Simulation summary

Calculations on the Ge_{Zr}-Si_{Zr} associate in baddeleyite (ZrO2) (charge +1, spin 1/2, about C1 symmetry, nucleus: O with 3 Zr at 2.12 to 2.25 Å and 1 O at 2.14 Å, with the most spin) with HSE06 hybrid DFT yield a spin-up minus spin-down p occupation in the atom's PAW sphere of 0.488 electrons.
Calculations on Rh on Ti's site in rutile TiO2 (space group P42/mnm) (charge +1, spin 1, about Cs symmetry, nucleus: O with 1 Rh at 1.82 Å and 2 Ti at 2.15 to 2.16 Å, 1.82 Å from the atom with the most spin) with HSE06 hybrid DFT yield a spin-up minus spin-down p occupation in the atom's PAW sphere of 0.349 electrons.